First-principles data

DFT-r2SCAN predicts that ordered GeS0.25Se0.5Te0.25 [C2/m] has a softest optical mode frequency at q = 0 (negative if unstable) of -143.1 cm-1.

HSE06+D3 gives NOClF4 [I4cm] a softest optical mode frequency at q = 0 (negative if unstable) of -69.45 cm-1.

HSEsol gives ZnCoMn2 [P4mm] a softest optical mode frequency at q = 0 (negative if unstable) of 151.8 cm-1.

PET-MAD-S 1.6 (machine-learned potential) gives Mg3HgSe4 [P-43m] a softest optical mode frequency at q = 0 (negative if unstable) of 43.13 cm-1, an isotropic average of the lattice thermal conductivity tensor at room temperature of 3.639 W/m·K and a κ_l,avg (300 K, no isotope scattering) of 3.750 W/m·K.